Computed values

At the PBE level, Os4WTa3Ti2 [R-3m, rhombohedral] shows a volume of 16 A^3/atom.
According to PBE, OsTaY [P4/nmm, tetragonal] has a formation energy from the elements of -0.2 eV per atom.
According to r2SCAN, Ti2CS MAX phase has a ρ of 4.66 g/cc, a cohesive energy of 6.41 eV per atom and a N(EF) of 0.24 per eV per atom. In the lab, Ti2CS (P63/mmc) shows a density of 4.6 g/cm³ (polycrystal, spark plasma sintered).
At the r2SCAN+U level, Fe2B2O5 [P-1] shows a net spin moment of 0.0 μ_B/atom.
At the r2SCAN level, Cr2KH5 [Imm2, orthorhombic] shows a net spin moment of 0.1 μ_B/atom.
According to r2SCAN+U, Mn7SiO16 [P2/c] has a formation energy from the elements of -1.9 eV per atom.
At the r2SCAN+U+rVV10 level, VTcCl6 [P-1] shows a ρ of 3.35 g/cc.
At the PBE level, WTa [Pnma, orthorhombic] shows a formation energy from the elements of -0.1 eV per atom.
At the r2SCAN+rVV10 level, PdNa2I4 [P4/mmm, tetragonal] shows a net spin moment of 0.0 μ_B/atom.
According to r2SCAN, VBe2N3 [P-3m1, trigonal] has a net spin moment of 0.0 μ_B/atom.
At the PBE level, CeBaN2 [R-3m, rhombohedral] shows a volume of 19 A^3/atom.
At the r2SCAN+U level, Co3O4 [I-4] shows a calculated band gap Eg of 1.0 eV.
At the r2SCAN level, CuGd2KS4 [Cmcm, orthorhombic] shows a shear modulus of 33 GPa and a tensile modulus of 82 GPa.
According to r2SCAN, ordered Ga0.8Al0.2As [R3m, rhombohedral] has a volume of 23 A^3/atom.
At the r2SCAN level, Be2NF [R-3m] shows a formation energy from the elements of -2.0 eV per atom.
At the PBEsol level, Sc4Ir7Si6 [Im-3m] shows a formation energy from the elements of -1.1 eV per atom.
At the r2SCAN+U level, CrLi2F6 [P4_2/mnm, tetragonal] shows a formation energy from the elements of -2.9 eV per atom.
At the r2SCAN+rVV10 level, NaSbSe2 [C2/c, monoclinic] shows a formation energy from the elements of -0.7 eV per atom.
According to r2SCAN, Cu3Li2SiP [Cmcm, orthorhombic] has a net spin moment of 0.0 μ_B/atom.
According to HSEsol, ZnSr2O2Br2 [I4/mmm, tetragonal] has a volume of 19 A^3/atom.
According to r2SCAN, SnPtGd [Pnma, orthorhombic] has a formation energy from the elements of -1.1 eV per atom.
According to r2SCAN+rVV10, RbSbO3 [Pn-3, cubic] has a ρ of 5.55 g/cc, an energy relative to the most stable decomposition products of -57 meV atom⁻¹ and a cohesive energy of 4.24 eV per atom.
According to PBEsol, harmonic, YCaNaF6 [P3, trigonal] has a softest optical mode frequency at q = 0 in GGA-PBEsol (negative if unstable) of 76 1/cm, a PBEsol maximum zone-center phonon frequency without the nonanalytic term of 424 1/cm, a lowest cell-doubling zone-boundary phonon frequency from PBEsol (imaginary frequencies given as negative) of 77 1/cm, a largest imaginary phonon frequency from PBEsol (shown as negative, 0 if none) of 0 1/cm, a maximum phonon frequency (PBEsol) of 465 1/cm and a PBEsol mean phonon frequency ⟨ω⟩ of 254 1/cm.
At the r2SCAN level, MgLaLi2 [Fm-3m, cubic] shows a formation energy from the elements of 0.0 eV per atom.